Calculated properties

Within SCAN0, HT-LiCoO₂ (+3.6% strain along the [1-100] axis, no transverse cell relaxation) is found to have a computed lowest direct bandgap of 5.842 eV.
Within hybrid DFT (HSE06), Ag₃Y₆Al₂In [Immm, orthorhombic] is found to have a formation energy from the elements of -0.47 eV atom⁻¹.
Within DFT (PBEsol), InAl₄N₂P₃ [R3m, rhombohedral] (+3% biaxial strain in (10-10), no Poisson relaxation) is found to have a strain energy of 22.33 meV atom⁻¹ and an average in-plane stress (σ_xx + σ_yy)/2 (tensile > 0) of 6.524 GPa.
Hf₃S₅Se [Cm, monoclinic] was studied in PET-MAD-S 1.6+D3(BJ) (machine-learned potential) (remark: without LO-TO splitting), where its highest optical phonon frequency at Γ equals 326 cm⁻¹.